First-principles data

PW91 predicts that orthorhombic SnCu2Ag (Amm2) (-1.5% (100) biaxial strain) has a DOS within ~0.2 eV of EF of 0.260 states/eV per atom. PBEsol gives trigonal VCrBa2S6 (P-3m1) a DOS within ~0.2 eV of EF of 0.381 states/eV per atom, a spin polarisation of the electronic states near the Fermi level of 53.11 % and a maximum local spin moment of 2.038 μ_B. revTPSS predicts that Ag3Cu3Sn2 (Pmm2) (-1.5% biaxial strain in the (001) plane, other dimensions held) has a DOS within ~0.2 eV of EF of 0.260 states/eV per atom. PBEsol gives 4H-Au (uniaxial [0001] strain of +1.5%) (remark: doubtful: the k-mesh, or the interpolation on it, may be too coarse) a DOS within ~0.2 eV of EF of 0.294 states/eV per atom. MS2 gives CaF2-type Al2Pt (+2% biaxial (001) strain at constant perpendicular cell length) a DOS within ~0.2 eV of EF of 0.397 states/eV per atom and a mean magnitude of the group velocity on the Fermi surface of 9.934 10⁵ m/s. rSCAN gives cubic CuO (F-43m) a DOS within ~0.2 eV of EF of 1.134 states/eV per atom and a mean magnitude of the group velocity on the Fermi surface of 2.866 10⁵ m/s. r2SCAN predicts that tetragonal Al6WTi (P4/mmm) has a DOS within ~0.2 eV of EF of 0.253 states/eV per atom. LDA predicts that cubic TiN (Fm-3m) (at the lattice parameters of InN) has a DOS within ~0.2 eV of EF of 0.619 states/eV per atom and a mean magnitude of the group velocity on the Fermi surface of 5.213 10⁵ m/s. PBE+D3(BJ) predicts that monoclinic PtSSe (C2/m) (-2.4% (001) biaxial strain) (remark: doubtful) has a DOS within ~0.2 eV of EF of 0.165 states/eV per atom. PBE gives cubic InPdCs (F-43m) (at p = 1.5 GPa) a DOS within ~0.2 eV of EF of 0.426 states/eV per atom and a mean magnitude of the group velocity on the Fermi surface of 3.551 10⁵ m/s. PBE predicts that orthorhombic V2H (C222) (-2.4% (100) biaxial strain) has a DOS within ~0.2 eV of EF of 0.659 states/eV per atom, a mean magnitude of the group velocity on the Fermi surface of 3.255 10⁵ m/s, a strain energy Es of 12.54 meV atom⁻¹ and a mean in-plane stress σ∥ (positive = tensile) of -8.893 GPa. AM05 gives rhombohedral Al2NP (R-3m) (uniaxial [1-100] strain of +1.5%) a DOS within ~0.2 eV of EF of 0.205 states/eV per atom and a mean magnitude of the group velocity on the Fermi surface of 8.134 10⁵ m/s.